hexagonal WSSe (P-6m2, hexagonal) | HSE06+D3 | frequency of the lowest Γ-point optical mode (negative values denote imaginary frequencies): 21.53 1/cm
orthorhombic MgRhZn (Imma, orthorhombic) | PBEsol | frequency of the lowest Γ-point optical mode (negative values denote imaginary frequencies): 53.08 1/cm | λ_e-ph: 0.260 | 300 K electron mean free path: 13.44 nm
powellite (calcium molybdate), +2% biaxial strain in the (001) plane, other dimensions held | PBEsol | frequency of the lowest Γ-point optical mode (negative values denote imaginary frequencies): 110.7 1/cm | average high-frequency dielectric constant: 3.959 | long-wavelength refractive index n_∞ averaged over polarisation directions: 1.990 | refractive index difference n_e − n_o: 0.007; vs measured: unstrained CaMoO4 (powellite, I41/a): refractive index 1.97 (at 589 nm, anisotropic crystal), size of the birefringence 0.011 (at 589 nm)
monoclinic lead(II) sulfide (PbS) (P21/m, monoclinic) | PET-OMAD-S (machine-learned potential) | frequency of the lowest Γ-point optical mode (negative values denote imaginary frequencies): 31.33 1/cm
TaZrVN3 (P3) | PET-OMat-S (machine-learned potential) | frequency of the lowest Γ-point optical mode (negative values denote imaginary frequencies): 150.0 1/cm
rhombohedral InSbGeTe4 (R3m, rhombohedral), +2% biaxial strain in the (0001) plane | r²SCAN+rVV10 | frequency of the lowest Γ-point optical mode (negative values denote imaginary frequencies): -31.64 1/cm
rhombohedral titanium nitride bromide (TiNBr) (R-3m, rhombohedral) | r²SCAN+D3(BJ) | frequency of the lowest Γ-point optical mode (negative values denote imaginary frequencies): 85.01 1/cm
trigonal Pd3Ge2 (P-3m1, trigonal) | PBEsol | frequency of the lowest Γ-point optical mode (negative values denote imaginary frequencies): 69.82 1/cm